compound  case  method  length of the shortest C–N bond at the defect center [Å]  average distance between the defect B atom and 3 neighboring N atoms [Å]
β-trisilicon tetranitride  substitutional B impurity at the Si site neighboring a substitutional C impurity at the Si site (B_{Si}–C_{Si}), charge state 0, C1 symmetry  HSE06 at r2SCAN's lattice  1.341  1.573